DFT results

HSE06 hybrid DFT gives Ca on Hf's site next to Ti on Hf's site in monoclinic HfO2 (P21/c) (in its lowest form at each charge) (remark: the pair may not be bound; the supercell may bias an open shell's anisotropy; not checked against measurements) a hydrostatic strain-induced shift in formation energy for charge state q = -3 at ΔV/V = -1.5%, with E$_F$ at the valence band maximum of 199 meV, a hydrostatic strain-induced shift in formation energy for charge state q = -3 at ΔV/V = +1.5%, with E$_F$ at the valence band maximum of -160 meV, a ΔE$_{form}$ (-2% biaxial strain, (001) plane, q = -3, E$_F$ at VBM) of 499 meV, a ΔE$_{form}$ (+2% biaxial strain, (001) plane, q = -3, E$_F$ at VBM) of -419 meV, a ΔE^f (q = -3, E$_F$ = E$_v$, σ ∥ [100], ε = -1%) of 162 meV and a ΔE^f (q = -3, E$_F$ = E$_v$, σ ∥ [100], ε = +1%) of -162 meV.

rev-vdW-DF2 gives the band of the antisymmetric C-H stretch of CH3 bonded to Al (8 modes per cell) at the reacting site after the step O-SiMe3* + Al2Me6 → O-Al2Me5* + SiMe4 (earlier: SiMe3(NMe2) binds at O-H and loses NMe2 as HNMe2) on α-cristobalite SiO2(101) with 4.9 single silanols per nm² (1.6 nm² cell) (remark: such values missed their lab check in r2SCAN+rVV10; the product may have lower forms) a harmonic vibrational frequency (intensity-weighted average) of 2988 cm-1.